TaSb₃O₈ (Pc) by r²SCAN (remark: signs depend on the cell's orientation) → r31 Pockels coefficient -0.70 pm/V, r33 Pockels coefficient -0.68 pm/V, r11 Pockels coefficient 0.36 pm/V, r21 Pockels coefficient 0.22 pm/V
ZnSn(BO₃)₂ (R-3) by r²SCAN → square root of the per-axis mean-square displacement (MSD) of Zn at 298 K 0.076 Å, square root of the per-axis mean-square displacement (MSD) of Sn at 298 K 0.057 Å, square root of the per-axis mean-square displacement (MSD) of B at 298 K 0.067 Å, square root of the per-axis mean-square displacement (MSD) of O at 298 K 0.073 Å
ZnNi₂O₄ (I4₁/a), 300 K by r2SCAN+U → lattice thermal conductivity (κ_l) along [100] 21 W/(m·K), lattice thermal conductivity along [010] 21 W/(m·K), c-axis lattice thermal conductivity 23 W/(m·K)
NaBeAs (P6₃/mmc), 300 K by r²SCAN → phonon frequency below which 50% of the heat is carried 105 cm⁻¹, phonon frequency below which 90% of the heat is carried 216 cm⁻¹
NiVO₄ (C2/m) by r2SCAN+U → mean phonon frequency 403 cm⁻¹, Debye temperature Θ_D based on the mean phonon frequency ⟨ω⟩ 773 K, maximum phonon gap width Δω_max 99 cm⁻¹, vibrational energy at 0 K 74.9 meV atom⁻¹, specific heat c_v at 298 K 0.627 J/(g K)
Ba2Cu3F12 (P-1) by r²SCAN → calculated band-gap energy 0.1 eV
ScMnSi (P-62m) by GGA-PBEsol → electronic mean free path λ at T = 300 K weighted by contribution to the current 1.8 nm, abs((j_↑ − j_↓)/(j_↑ + j_↓)) 0.0 %
MgZn₃W₄O₁₆ (P2), holes by HSE06 with spin–orbit coupling → (PF/τ)_max (300 K) 14 ×10¹⁰ W/(m K² s), (PF/τ)_max (600 K) 21 ×10¹⁰ W/(m K² s), (PF/τ)_max (900 K) 23 ×10¹⁰ W/(m K² s)